DFT results

The recoil ejection of NH from the surface of AlN(10$\bar{1}$0) with a single NH$_{2}$ on each outermost Al and a single H on each outermost N (outward momentum normal to the surface imparted to the entire NH moiety, attached via 3 N–Al bonds with its N lying 2.61 Å beneath the topmost atom, 0.93 nm² simulation cell, 0 K) was studied in r²SCAN, where its mean d_N-Al to the surface prior to the kick equals 1.89 Å, its r(N–H) within the group, before the kick equals 1.03 Å, its sum of Bader charges over the group's atoms prior to recoil equals -1.62 e, its Bader effective charge of the struck nitrogen atom before momentum transfer equals -2.08 e and its average QTAIM charge of the Al atoms directly bonded to it before the impulse equals 2.40 e.